Computed values

Hf1 Si3 V4 in I4/mcm by PET-OMAD-S (machine-learned potential) → single-crystal elastic constant C44 72.04 GPa, ν_VRH 0.261, speed of sound (longitudinal, polycrystalline) 6.547 km/s, transverse sound velocity v_t of the polycrystalline aggregate 3.725 km/s, θ_D from elastic constants 514.0 K
MgZn3O4 in P3m1 by MACE-MPA-0 (machine-learned potential) → atomic volume 12.3 Å3/atom
Si1 Sn1 in R-3m by PBE → B_0 55 GPa
Cu3 In4 Ni5 in P3m1, uniaxial [0001] strain of +2% by PBEsol → electronic density of states near the Fermi level (within about 0.4 eV) 0.553 states/eV per atom, strain-induced change in total energy 3.092 meV/atom, uniaxial tensile stress (negative in compression) 3.500 GPa